Q: What does r²SCAN+SOC give for a substitutional Ti impurity at the Si site in tetragonal ditantalum silicide (No. 140) (1 out of 8)?
A: The density of states within about 0.4 eV of the Fermi energy is 0.645 states/eV per atom.

Q: What does optB88-vdW give for trigonal Mg6PtIn2 (No. 157)?
A: The density of states within about 0.4 eV of the Fermi energy is 0.368 states/eV per atom.